Calculated properties

With MS1, we obtain for ScNi2Si3 (I4/mmm) (remark: doubtful: it includes the strain energy of another functional's geometry) a heat of formation of -0.58 eV atom⁻¹. Calculations on TlSeS (P21/c, No. 14) with r²SCAN yield a heat of formation of -0.08 eV atom⁻¹. Calculations on Al3CuIr3 (R3m, No. 160) with GGA-PBEsol yield a heat of formation of -0.18 eV atom⁻¹. Calculations on zinc-blende InN with rSCAN yield a heat of formation of -0.08 eV atom⁻¹. Experimentally, InN (wurtzite, P63mc) has a formation enthalpy of -21 kJ/mol, or -0.109 eV/atom (298 K).